First-principles data

Compound; System; Functional; Calculated maximum bandgap in the neighbourhood of the Fermi energy [eV]; Calculated highest occupied to lowest unoccupied eigenvalue gap [eV]; experiment
LN-type TiZnO3; Ti-site W, site fraction 1/8; DFT (r2SCAN); 2.506; 0.000; undoped TiZnO3 (R-3): band gap = 3.1 eV
PtHf2Se4Te2; 2D slab; r2SCAN+D3(BJ); 0.367; 0.367; -